Computed values

Compound; Symmetry; Method; Result
ScMgS2; R-3m, no. 166; r2SCAN; "Sc 3d electron count per atom (filled states) 2.0; S 3p electron count per atom (filled states) 5.1; band center ε_3p − EF of occupied S states -5.51 eV"
Np2K2O7; Imma, no. 74; r2SCAN; "me* along b 2.5 m₀; electron effective mass along [100] 3.8 m₀; electron m* (∥ c) 5.3 m₀"